DFT results

Formula  Symmetry  System  Functional  Remark  Result
alpha-quartz silica  -  Ag incorporated on the Si sublattice (Ag_{Si}), charge 0, spin 1/2, about C2 symmetry, nucleus: O with 1 Si at 1.65 Å and 1 Ag at 2.05 Å, with the most spin, mean of 2 alike  r2SCAN on HSE06 geometries  HSE06, which gave the structure, may spread the hole too far  ¹⁷O quadrupolar coupling constant CQ -10.1 MHz; net spin within the atom's Voronoi cell 0.385 electrons
rutile TiO2  P42/mnm  Fe on Ti's site, charge +1, spin 3/2, about C2v symmetry, nucleus: O with 3 Ti at 1.88 to 2.20 Å, 4.34 Å from the atom with the most spin  r2SCAN on HSE06 geometries  this charge is never the stable one; the ground state is unsure  ¹⁷O quadrupolar coupling constant CQ -2.09 MHz; net spin within the atom's Voronoi cell -0.004 electrons
monoclinic HfO2  P21/c  C on O's site next to interstitial H, charge 0, spin 1/2, on the O site with 3 Hf at a mean 2.08 Å, about C1 symmetry, nucleus: O with 4 Hf at 2.16 to 2.28 Å, 2.88 Å from the atom with the most spin  HSE06  this charge is never the stable one; the sign means little, as η is near 1  ¹⁷O quadrupolar coupling constant CQ -0.78 MHz; η_EFG 0.92
bixbyite indium oxide  Ia-3  Mg-vacancy pair (Mg_{In}–V_{In}), charge 0, spin 1, on the In site with 6 O at a mean 2.18 Å and the In site with 6 O at a mean 2.19 Å, about C1 symmetry, nucleus: O with 1 O at 1.21 Å, 1.21 Å from the atom with the most spin  r2SCAN on HSE06 geometries  -  ¹⁷O quadrupolar coupling constant CQ -9.53 MHz; net spin within the atom's Voronoi cell 0.908 electrons
zirconium silicate  I4_1/amd  O vacancy (V_{O}), charge -1, spin 1/2, about Cs symmetry, nucleus: O with 1 Si at 1.63 Å and 2 Zr at 2.14 to 2.26 Å, 3.98 Å from the atom with the most spin, mean of 2 alike  DD-PBE0 on HSE06 geometries  the sign means little, as η is near 1  ¹⁷O quadrupolar coupling constant CQ -2.70 MHz
α-alumina  R-3c  interstitial Fe atom (Fe_{i}), charge 0, spin 1, about S6 symmetry, nucleus: O with 4 Al at 1.86 to 1.98 Å, 4.65 Å from the atom with the most spin, mean of 6 alike  r2SCAN on HSE06 geometries  -  ¹⁷O quadrupolar coupling constant CQ 2.25 MHz; net spin within the atom's Voronoi cell 0.001 electrons
InGaZnO4  P2/m  Ga on Zn's site next to a vacancy of Zn, Ga and Zn ordered in rows, charge 0, spin 1/2, about Cs symmetry, nucleus: O with 1 Zn at 2.02 Å and 3 In at 2.15 to 2.19 Å, 2.71 Å from the atom with the most spin  DD-PBE0 on HSE06 geometries  this charge is never the stable one; the sign means little, as η is near 1  ¹⁷O quadrupolar coupling constant CQ 1.01 MHz
beta-gallium oxide  C2/m  C-F pair (C_{O}–F_{O}), charge 0, spin 1/2, on the O site with 3 Ga at a mean 1.91 Å and the O site with 3 Ga at a mean 1.87 Å, about C1 symmetry, nucleus: O with 3 Ga at 1.80 to 1.98 Å, 2.89 Å from the atom with the most spin  r2SCAN on HSE06 geometries  this charge is never the stable one  ¹⁷O quadrupolar coupling constant CQ 6.62 MHz; net spin within the atom's Voronoi cell 0.039 electrons
HZO  Pc  Al incorporated on the Zr sublattice (Al_{Zr}), polar orthorhombic phase, Hf and Zr in alternate (001) planes, charge +1, spin 1, about C1 symmetry, nucleus: O with 1 Al at 1.93 Å, 2 Hf at 2.13 to 2.42 Å and 1 Zr at 2.32 Å, 2.7 Å from the atom with the most spin  HSE06  a lower, rearranged state exists; the sign means little, as η is near 1  ¹⁷O quadrupolar coupling constant CQ -1.26 MHz; η_EFG 0.97
sinoite (disilicon dinitride oxide)  -  nitrogen–silicon divacancy (V_{N}–V_{Si}), charge 0, spin 1/2, about C1 symmetry, nucleus: O with 2 Si at 1.63 Å, 2.62 Å from the atom with the most spin  r2SCAN on HSE06 geometries  -  ¹⁷O quadrupolar coupling constant CQ -4.94 MHz; net spin within the atom's Voronoi cell 0.048 electrons
periclase (magnesium oxide)  -  magnesium divacancy (V_{Mg}–V_{Mg}), charge -2, spin 1, about D2h symmetry, nucleus: O with 6 Mg at 2.09 to 2.16 Å, 2.68 Å from the atom with the most spin, mean of 2 alike  r2SCAN on HSE06 geometries  -  ¹⁷O quadrupolar coupling constant CQ -2.11 MHz; net spin within the atom's Voronoi cell 0.118 electrons
wurtzite ZnO  P63mc  interstitial N, charge +2, spin 1/2, about Cs symmetry, nucleus: O with 4 Zn at 1.93 to 1.97 Å, 2.71 Å from the atom with the most spin, mean of 2 alike  PBEsol on HSE06 geometries  this charge is never the stable one; the sign means little, as η is near 1  ¹⁷O quadrupolar coupling constant CQ -1.84 MHz